Calculated properties

NbPS (Immm) by r2SCAN → ωp 2.69 eV, √⟨v_F²⟩ 3.20 ×10⁵ m/s, product of resistivity and mean free path 23.3 ×10⁻¹⁶ Ω m², lowest plasma frequency ωp 1.70 eV, plasma frequency along the direction where it is highest 3.13 eV, electrical resistivity times electron mean free path (ρ·λ) for transport along the best axis 18.2 ×10⁻¹⁶ Ω m²
Ni2PtF8 (C2/m) by r2SCAN+U → calculated minimum direct energy gap 2.72 eV, calculated energy gap including spin-orbit interaction 2.58 eV
orthorhombic Ca3ScTe4 (Cmmm) by r2SCAN+rVV10 → mean atoms-in-molecules (AIM) charge on Ca 1.44 e, mean atoms-in-molecules (AIM) charge on Sc 1.60 e, mean atoms-in-molecules (AIM) charge on Te -1.48 e
LaNi2Zn4 (P42/mnm) by r2SCAN → imaginary dielectric function ε2 (interband only) at 3 eV 15, imaginary dielectric function ε2 (interband only) at 5 eV 7.3
orthorhombic ZrCo5Ga7 (Imm2) by r2SCAN → density of states at the Fermi level 0.48 per eV per atom
tetragonal MnPd3 (I4/mmm) by r2SCAN → closest Mn–Pd contact distance 2.76 Å, Pd–Pd nearest-neighbor distance 2.76 Å
cubic ScCoIrSn (F-43m) by r2SCAN → heat of formation -0.60 eV atom⁻¹
AgAu5 (Cm) by r2SCAN → energy width ΔE of the hyperbolic window 0.00 eV, average interband ε₂ between 800 and 2500 nm 10
trigonal CsNiRhBr6 (P312) by r2SCAN+U+rVV10 shifted to the HSE06 gap → n(E ⊥ c) at 589 nm 2.13, refractive index at 589 nm for light polarized along c 2.01
rhombohedral K2NiRh3F12 (R-3m) by r2SCAN+U → electron occupation of the 3p subshell per potassium atom 6.0, centroid of the occupied K 3p PDOS (EF = 0) -14.28 eV, electron occupation of the 3d subshell per nickel atom 8.1, centroid of the occupied Ni 3d PDOS (EF = 0) -4.35 eV, electron occupation of the 4d subshell per rhodium atom 7.2, centroid of the occupied Rh 4d PDOS (EF = 0) -2.94 eV
Y2Ir2Cu (Immm) by r2SCAN → mean Y Bader volume 14.9 Å^3, mean Ir Bader volume 25.8 Å^3, mean Cu Bader volume 16.1 Å^3
cubic Cs2NaBiCl6 (cesium sodium bismuth chloride) (Fm-3m) by r2SCAN+rVV10 → bulk modulus B0 24 GPa
tetragonal Sr5Al3F19 (I4/m) by r2SCAN → formation energy relative to the convex hull 12 meV per atom, cohesion energy 5.43 eV atom⁻¹, crystal density 4.14 g/cm^3
cubic YMgIrPd (F-43m) by r2SCAN → ωp 3.50 eV, √⟨v_F²⟩ 5.91 ×10⁵ m/s, product of resistivity and mean free path 25.8 ×10⁻¹⁶ Ω m²
triclinic C14H12Cl2N2O (P-1) by r2SCAN+rVV10 → single-crystal elastic constant C44 6.8 GPa, single-crystal elastic constant C55 3.3 GPa, single-crystal elastic constant C66 6.4 GPa, single-crystal elastic constant C14 0.5 GPa, single-crystal elastic constant C15 -1.4 GPa, single-crystal elastic constant C16 -1.0 GPa
tetragonal Mg2NiIr3Ge4 (P-4m2) by r2SCAN → electron occupation of the 3d subshell per nickel atom 8.9, centroid of the occupied Ni 3d PDOS (EF = 0) -2.29 eV, electron occupation of the 5d subshell per iridium atom 8.2, centroid of the occupied Ir 5d PDOS (EF = 0) -3.51 eV, electron occupation of the 4s subshell per germanium atom 1.4, centroid of the occupied Ge 4s PDOS (EF = 0) -9.92 eV